DFT results

rev-vdW-DF2 gives AsEt3 adsorbed on bare Cu(111) (associative (non-dissociative) adsorption at 0.67 nm⁻²) (remark: the same calculation in r2SCAN+rVV10 missed its lab check) an adsorption energy E_ads (negative = exothermic) of -1.46 eV.